DFT (PBEsol) run on WN [P63mc], (10-10) surface, 7.6 Å film finished: density of states within about 0.4 eV of the Fermi level = 0.591 states/eV per atom
r2SCAN meta-GGA run on Al [I4/mmm], Ge substituting for Al, 1 in 36 finished: density of states within about 0.4 eV of the Fermi level = 0.357 states/eV per atom